First-principles data

r²SCAN run on η-carbide Mo4Co2C, partner: Ag(111), face: (1 1 1) finished: work of adhesion to Ag(111) by r2SCAN = 2.69 J/m²